Simulation summary

crystal; symmetry; case; functional; remark; result
a 6-layer stack of WS2 in AbA BcB AbA CaC AbA BcB stacking; -; sites lettered from the bottom, anions in capitals; r²SCAN+rVV10; not checked against measurements; "layer-resolved VBM weight (layer 6, numbered bottom to top) 3 %; conduction band minimum at 0.53 of the way along Γ–K relative to the top vacuum level -4.135 eV; layer 1 contribution to the CBM (layers counted from the bottom) 3 %; layer 2 contribution to the CBM (layers counted from the bottom) 9 %; layer 3 contribution to the CBM (layers counted from the bottom) 24 %; layer 4 contribution to the CBM (layers counted from the bottom) 40 %"
hydroxylated (0001) face of La2O3 in the hexagonal phase with an areal density of 10.0 OH per nm²; -; "band of the O-H stretch of weakly hydrogen-bonded OH bonded to three La (the lower in wavenumber of 2 such; one mode per cell) at the reacting site before the step O-H* + O-HfCl3* → (O)2HfCl2* + HCl (earlier: HfCl4 binds at O-H and loses Cl as HCl), A_cell = 1.2 nm²"; PBEsol; "such values missed their lab check in r2SCAN+rVV10; one of several forms of this termination"; harmonic frequency 3484 cm-1
near-interface Ge vacancy in SiO2/Ge(001); -; in Ge, 3.4 Å from interface 1, site coordinated by 4 Ge, EF at the Ge VBM, chemical potential referenced to Ge; HSE06; "one site in one model; not converged with the cell's size; not checked against measurements"; "defect formation energy in charge state +1 3.47 eV; defect formation energy in charge state -1 3.17 eV; defect formation energy in charge state -2 3.35 eV; defect formation energy in charge state -3 4.14 eV"
monoclinic zirconia; -; Ga_Zr–Ge_Zr, charge 0, spin 1/2, about C1 symmetry, nucleus: Zr with 7 O at 2.07 to 2.24 Å, 3.89 Å from the atom with the most spin; r²SCAN on HSE06 geometries; a lower, rearranged state exists; "quadrupolar coupling constant of ⁹¹Zr -31.1 MHz; spin-up minus spin-down electron count in the atom's Voronoi cell 0.000 electrons"
diamond-cubic Ge; Fd-3m; interstitial Mn, at the measured lattice, charge +2, spin 5/2, about Td symmetry, nucleus: Mn with 10 Ge at 2.57 to 2.88 Å, part of the defect and with the most spin; PBEsol on HSE06 geometries; not checked against measurements; nuclear quadrupole coupling constant of ⁵⁵Mn 0.00 MHz
α-Al2O3; R-3c; Ge on Al's site next to Si on Al's site, in its lowest form at each charge; HSE06; not checked against measurements; "ε(0/-2) − E_VBM at ΔV/V = -1.5% (hydrostatic) 6.863 eV; ε(0/-2) − E_VBM at ΔV/V = +1.5% (hydrostatic) 6.491 eV; CTL (0/-2) referenced to the valence band edge, -2% in-plane biaxial strain on (001) 7.026 eV; CTL (0/-2) referenced to the valence band edge, +2% in-plane biaxial strain on (001) 6.114 eV; (0/-2) charge transition level above the VBM at -1% strain under uniaxial stress along [100], most favorable defect orientation 6.737 eV; (0/-2) charge transition level above the VBM at +1% strain under uniaxial stress along [100], most favorable defect orientation 6.579 eV"
HCOOH* → CHOH* + O* over Mo(110) carrying 1.1 PhMe/nm²; -; lateral cell area: 1.75 nm²; harmonic transition-state theory on r²SCAN+rVV10//rev-vdW-DF2; "the same calculation in rev-vdW-DF2 missed its lab check on clean surfaces' barriers; any barrier to entering the layer is left out"; log10 of the reactive sticking coefficient at 300 °C, neglecting site blocking by the layer 0.0
non-polar orthorhombic (Pbcn) HfO2 with S on 1.56% of the anion sites; -; stress-free, Hf32O63S cell; r²SCAN+rVV10; -; "effective coordination number around Hf 5.8; average bond length of Hf 2.085 Å; effective coordination number around O 2.9; average bond length of O 2.083 Å; effective coordination number around S 3.7; average bond length of S 2.483 Å"
indium gallium oxide (amorphous, 1 In per 2 Ga); -; "O atom (neighbours Ga at 1.84 Å (which has 4 O), Ga at 1.86 Å (4 O), Ga at 1.99 Å (4 O); H at 2.28 Å; 2.28 Å from the defect) at an O vacancy holding one H (charge +1; as H on metal; the missing O was bonded to 3 Ga; nearest metals Ga at 1.7 Å, Ga at 1.9 Å, Ga at 2.2 Å, In at 3.2 Å and Ga at 3.7 Å)"; r2SCAN; "not checked against measurements; a learned potential made the glass; includes a lasting rearrangement of the glass; without the cell's charged background, about 0.2 eV higher per unit of positive charge; with the core hole its sign may differ"; "initial-state oxygen 1s core-electron binding energy minus its mean value in the film without defects 0.57 eV; initial-state contribution to the O 1s binding energy shift, referenced to the same atom with no defect present 0.81 eV"
m-hafnium oxide; -; W_Hf–V_O, O site with 3 Hf ligands, mean bond length 2.08 Å, net spin moment 3 μB when the charge is -1 and 2 μB when it is -2; r2SCAN; "the spin is unsure; such energies were too low in their lab check"; vertical optical ionization energy, electron to the conduction band, initial charge state -2 1.48 eV
initially bare rutile TiO2(110), after replacing 0.9 O per nm² by S; -; reaction O(surface) + 1/2 S2(g) → S(surface) + 1/2 O2(g), 1.15 nm² cell; rev-vdW-DF2//r²SCAN+rVV10; "not checked against measurements; sensitive to the slab's thickness"; average ΔE of reaction over the coverage range from zero to the present coverage 2.33 eV
aqueous HF + H3O⁺ + Ti(OH)2F-OTi(OH)3 (TiO2 cluster model), intermediate of Ti-O bond cleavage; -; "3 further explicit waters, etchant at 1 mol/L, its parts already together, a path on which the metal first binds the new group; at this point: with the bond whole and a new group other than water on the metal"; ωB97M-V/SMD//B3LYP-D4; -; "Wiberg bond index of the Ti–O bond to the leaving group 0.77; q_IAO(central Ti) 1.58 e; leaving O atom charge (IAO) -0.68 e"
wurtzite-phase Al0.86Sc0.14N (0001) layer between two grounded N-terminated NbN (111) contacts; -; 8 cation monolayers, zigzag-chain minority-cation order, rs-NbN epitaxially strained to the film, single-domain state; PBEsol on r²SCAN+rVV10 geometries; "not checked against measurements; an electrode reconstructed; an interface reacted"; through-thickness electric field in the film (positive along P, negative against it) -3.1 MV/cm
indium gallium oxide (amorphous, 2 In per 1 Ga); -; "O atom (bonded to 1 In and 3 Ga; 3.69 Å from the defect) at an O vacancy (charge +2; the missing O was bonded to 1 In and 2 Ga; nearest metals Ga at 2.1 Å, In at 2.2 Å, Ga at 2.6 Å, Ga at 2.8 Å and In at 3.6 Å)"; r2SCAN; "such values missed their lab check; a learned potential made the glass; includes a lasting rearrangement of the glass"; "oxygen-17 quadrupolar coupling C_Q 4.04 MHz; ηQ 0.51"
AlN; P63mc; interstitial H at the threading screw (c-type) dislocation, Burgers vector [0001], line along [0001], lowest core structure found, one defect per 10.0 Å of line; r2SCAN; -; "dNN(H) at the dislocation core, q = +1 1.02 Å; Löwdin atomic charge of H at the dislocation core (defect charge state +1) 0.28 e; core-centre distance of the minimum-energy site, charge +1 1.6 Å; excess Voronoi volume of its most stable site in the clean dislocation core, for charge state +1 9.7 %"
gas-phase ion-pair formation e⁻ + AlMe2(OCH2CF3) → AlMe2⁺ + OCH2CF3⁻ + e⁻; -; -; CCSD(T)//ωB97X-D3(BJ); not checked against measurements; 0 K thermochemical limit for the reaction 8.93 eV
bixbyite indium oxide; -; Ge_In–Mg_In, charge +1, spin 1/2, on the In site with 6 O at a mean 2.18 Å and the In site with 6 O at a mean 2.19 Å, about C1 symmetry, nucleus: Mg with 6 O at 2.09 to 2.28 Å, part of the defect, 2.12 Å from the atom with the most spin; HSE06; a lower, rearranged state exists; "²⁵Mg quadrupolar coupling constant CQ 5.88 MHz; quadrupolar asymmetry parameter ηQ 0.89; spin-up minus spin-down electron count in the atom's Voronoi cell -0.008 electrons; PAW-sphere s spin population of the atom -0.002 electrons; atomic p spin population ρp (PAW sphere) -0.001 electrons; integrated d spin density inside the atomic PAW sphere -0.001 electrons"
gas-phase dissociation Co(vtms)(CO)2(NO) → Co(vtms)(CO)2 + NO; -; vtms: vinyltrimethylsilane; ωB97M-V//ωB97X-D3(BJ); "not checked against measurements; spin-contaminated"; bond dissociation energy D_0 1.09 eV
a single Ti adatom at an A step (with a square microfacet) of Al(111); -; -; transition-state theory on r²SCAN+rVV10; "this method missed its lab check on barriers; the adatom is metastable, as it's lower once it enters or rearranges the surface; the prefactor is assumed, and may be tenfold off; only a scale, as the barrier is under 3 kT"; "step-edge exchange rate per path for adatom descent at 25 °C 1.2e+12 s⁻¹; step-edge exchange rate per path for adatom descent at 100 °C 1.4e+12 s⁻¹; step-edge exchange rate per path for adatom descent at 250 °C 1.8e+12 s⁻¹; step-edge exchange rate per path for adatom descent at 400 °C 2e+12 s⁻¹"
amorphous indium gallium zinc oxide with an atomic ratio of In:Ga:Zn = 1:3:6; -; "metal with a share of the trapped electrons at an O vacancy holding one H (charge -1; with two electrons trapped on metals)"; r2SCAN; "such values missed their lab check, which had only other elements; a learned potential made the glass; most sites may ionize in a larger cell; some sites aren't minima in HSE06; some sites include a lasting rearrangement of the glass; most sites are probably less stable than at charge +1"; "absolute value of C_Q(¹¹⁵In), averaged over 8 In-occupied sites 273 MHz; lowest absolute value of C_Q(¹¹⁵In) across 8 sites occupied by indium 159 MHz; highest absolute value of C_Q(¹¹⁵In) across 8 sites occupied by indium 366 MHz; ¹¹⁵In C_Q magnitude std. dev. (1σ, 8 In sites) 74 MHz"
reaction Cu(acac)2(g) + Si2H6(g) → Cu(s) + 2 SiH3OC(CH3)(CHC(CH3)(O))(g); -; acac: acetylacetonate; r²SCAN+rVV10//rev-vdW-DF2; this method missed its lab check, putting depositions too far uphill; "E_elec(products) − E_elec(reactants) -1.54 eV; ΔrG at 200 °C, pi = 1 bar for every gas -1.47 eV; ΔrG at 300 °C, pi = 1 bar for every gas -1.47 eV; ΔrG at 400 °C, pi = 1 bar for every gas -1.46 eV"
surface reaction Al(N(CH3)2)3* -> Al(N(CH3)2)2* + N(CH3)2* on Al3Sc(111) terminated by both Al and Sc, precovered with 6.9 Cl per nm²; -; lateral cell area: 2.03 nm²; harmonic transition-state theory on rev-vdW-DF2; "this method missed its lab check on clean surfaces' barriers; may be too fast, as any rise to the separated fragments isn't counted"; log10 of the reactive sticking coefficient at 300 °C, neglecting site blocking by the layer -1.8
pristine (111) facet of Ir; -; ordered monolayer of the carboxylic acid C13H26O2 (R-COOH → RCOO* + ½ H2, R = dodecyl), coverage 5.24 molecules nm⁻², 1 per surface cell; rev-vdW-DF2; this kind of calculation missed its lab check; adlayer thickness from the outermost atom of the uncoated surface to that of the adsorbates, disregarding hydrogen 18.0 Å
gallium zinc oxide (amorphous, 5 Ga per 1 Zn); -; "Zn atom (bonded to 4 O; 3.03 Å from the defect) at an O vacancy holding two H (charge +2; as one H on metal and a hydroxyl; the missing O was bonded to 3 Ga; nearest metals Ga at 1.9 Å, Ga at 2.0 Å, Ga at 2.1 Å, Zn at 3.0 Å and Ga at 3.1 Å)"; r2SCAN; "such values missed their lab check; a learned potential made the glass"; "⁶⁷Zn NMR quadrupolar coupling parameter C_Q -11.4 MHz; ηQ 0.80"
amorphous indium gallium zinc oxide with an atomic ratio of In:Ga:Zn = 1:3:2; -; O atom (neighbours Ga at 1.92 Å (which has 4 O), Ga at 1.99 Å (4 O), Ga at 2.07 Å (5 O), Zn at 2.16 Å (4 O)), no defects, quench #5, broadening = 1 eV, energy calibrated to expt. ZnO peak; r²SCAN with half a core hole; "such values missed their lab check; a learned potential made the glass"; "O K-edge onset energy (σ = 0.25 Mb) 532.98 eV; normalized first moment of the O K-edge XAS spectrum over 528–548 eV 538.84 eV; E_peak (O K-edge XAS, peak 1 of 2) 534.8 eV; energy of the 2nd of 2 maxima in the oxygen K-edge X-ray absorption spectrum 538.0 eV"
α-cristobalite SiO2(101) slab bearing 4.9 single silanols (≡Si-OH) per square nanometer of surface; -; band of the O-H stretch of OH bonded to Zr (one mode per cell) at the reacting site after the step Zr-O-H* + HfCl4 → Zr-O-HfCl3* + HCl (earlier: ZrCl4 binds at O-H and loses Cl as HCl, then H2O replaces the grafted group's Cl with OH, releasing HCl (three times)), A_cell = 1.6 nm²; PBEsol; "such values missed their lab check in r2SCAN+rVV10; the product may have lower forms"; harmonic frequency 3738 cm-1
cleavage of the indium-nitrogen (In-N) bond of the InN model cluster In(OH)F(H2O)-NHIn(OH)2(H2O) by H2O2 in water, the O-O bond of H2O2 remaining whole; -; 3 additional explicit water molecules, 1 M etchant, pathway in which the metal first binds the incoming group; PBE0-D3(BJ)/SMD//B3LYP-D4; "this method missed its lab check; includes the metal's uptake of water; the metal may hold too few waters; forms with a further bridge, which can be much lower, were left out"; "free energy of the pre-reaction complex with respect to the isolated reactants at 25 °C -25.5 kJ/mol; Gibbs energy of activation Δ‡G for TS1 measured from the isolated reactants (formation of the In-O bond, 25 °C) -13.8 kJ/mol; Gibbs free energy of the intermediate (bond intact, new non-water ligand on the metal) relative to the separated reactants at 25 °C -28.8 kJ/mol; ΔG_TS2 (In-N breaking + H transfer, T = 25 °C, relative to the free reactants) 32.7 kJ/mol; Gibbs free energy of the product complex relative to the separated reactants at 25 °C -22.1 kJ/mol"
In_4/InP(110) (clean surface); -; unreacted with the surface; HSE06+D3(BJ)//r²SCAN+rVV10; "the same calculation in r2SCAN+rVV10 missed its lab check; the heaped form may be barely stable, or a saddle; the flat form isn't level"; relative energy of the upright or heaped isomer with respect to the flat-lying isomer 1.04 eV
the aqueous oxidation of the Si-Si bond of SiH2-Si on an edge of a ten-atom cage cut from silicon and capped with H, as on a (100) face (a cluster model of silicon) by H2O2 with F⁻; -; 3 further explicit waters, etchant at 1 mol/L, its parts already together, multistep oxidation; LC-ωPBE-D3(BJ)/SMD//B3LYP-D4; this method missed its lab check; "ΔG‡(25 °C, largest rise from reactants or any earlier minimum) 124.2 kJ/mol; log10 of the per-bond transition state theory rate in s⁻¹ at 25 °C with 1 M preformed etchant complex -9.0"
the aqueous cleavage of the Si-N bond of Si(OH)F2-NHSiH3 (a cluster model of silicon nitride) by F⁻ with NH4⁺; -; 3 further explicit waters, etchant at 1 mol/L, its parts already together, associative path; r²SCAN-D4/SMD//B3LYP-D4; "this method missed its lab check; the change with temperature is unreliable; ωB97M-V's Si-N barriers are far below those from measured etch rates"; log10 of the per-bond transition state theory rate in s⁻¹ at 80 °C with 1 M preformed etchant complex 7.3
CH3CH2OH* → CH3CHOH* + H* on Ru(0001) precovered with 1.3 cod nm⁻²; -; 1.59 nm² cell, cod: 1,5-cyclooctadiene; harmonic transition-state theory on RPBE//rev-vdW-DF2; -; log10 of the reverse reaction rate per site in s⁻¹ at unit coverages and 300 °C 6.5
vacant oxygen site near the boundary between (11-20)-oriented ZnO and its amorphous Al2O3 overlayer; -; 2.3 Å into the ZnO from interface 1, total charge 0, reaction: the O vacancy + H2 → 2 H on its cations; HISS; "one path at one site in one model; more than one step, with one saddle converged; not checked against measurements"; "forward energy barrier 0.28 eV; energy of the transition state relative to the final state 1.67 eV"